First-principles data

At the r²SCAN level, an isolated sheet of ordered WTe0.5Se1.5 (remark: doubtful) shows a valence band maximum below the vacuum level of 5.41 eV.
According to MACE-MPA-0+D3(BJ) (machine-learned potential), moschelite (dimercury diiodide) (uniaxially strained by +1.5% along [100]) has an E_strain of 0.146 meV atom⁻¹ and a stress along the uniaxial loading direction (positive for tension) of 0.088 GPa.
At the GGA-PBE level, Al2C3Ti5 MAX phase ((0001) plane strained biaxially by -1%) shows an average DOS within approximately ±0.2 eV of the Fermi level of 0.345 states/eV per atom, an E_strain of 3.196 meV atom⁻¹ and a direction-averaged in-plane stress σip (positive for tension) of -3.828 GPa.
According to r²SCAN, cubic Ba2O6PbSn (No. 225) has a cell volume per atom of 14.9 Å³ per atom.
At the HSE06@PBE level, KLaSn2O6 (P4/mmm) shows a calculated Eg (direct) of 3.663 eV.
According to BLYP, Co5Ag6Al (P3m1) has a calculated E_gap of 0.00 eV.
According to LAK, orthorhombic Hf2NbO8Zr (No. 38) ((010) plane strained biaxially by +1%) (remark: doubtful: the average over energy may be far from the value at the Fermi level itself, and can even change the other way) has an average DOS within approximately ±0.4 eV of the Fermi level of 0.302 states/eV per atom.
At the GGA-PBE level, tetragonal CaGa4 (No. 139) shows an average DOS within approximately ±0.2 eV of the Fermi level of 0.233 states/eV per atom, an isotropically averaged Drude plasma energy of 4.769 eV, a basal-plane Drude plasma energy ħω_p of 5.427 eV, a c-axis Drude plasma frequency of 3.055 eV, a direction-averaged ρλ of 21.49 10⁻¹⁶ Ω m² and a ρλ figure of merit for basal-plane transport of 17.20 10⁻¹⁶ Ω m².